Calculated properties

compound; symmetry; method; ρ_calc [g cm⁻³]; energy relative to the most stable decomposition products [meV atom⁻¹]; cohesive energy per atom [eV atom⁻¹]
RbAgHfTe3; Cmcm, #63; r²SCAN+rVV10; 6.72; 41; 3.90